When substitutional palladium on an ruthenium site in a-Ru46W28N26 (mean over sites) is calculated with PBEsol on r2SCAN geometries (remark: not checked against measurements; a learned potential made the glass; only 1 site gave a value; sites were chosen for an easy hop of the host's atom), the binding energy to a neighboring Ru vacancy (positive = attractive) is 0.42 eV.

We ran PBEsol on r2SCAN geometries on substitutional platinum on an ruthenium site in a-Ru50Zr50 (mean over sites) (remark: not checked against measurements; a learned potential made the glass; sites were chosen for an easy hop of the host's atom) and found that its binding energy to a neighboring Ru vacancy (positive = attractive) is 0.03 eV and its hopping barrier to a neighbouring vacant Ru site is 0.99 eV.

We ran r2SCAN on substitutional gold on an ruthenium site in a-Ru80P20 (mean over sites) (remark: not checked against measurements; a learned potential made the glass; sites were chosen for an easy hop of the host's atom) and found that its binding energy to a neighboring Ru vacancy (positive = attractive) is 0.43 eV and its hopping barrier to a neighbouring vacant Ru site is 0.64 eV.